r2SCAN meta-GGA predicts that orthorhombic Ti₆MnCo₅ (Immm, No. 71) has a nearest neighbours (Ti–Mn) of 2.56 Å and a nearest neighbours (Ti–Co) of 2.57 Å.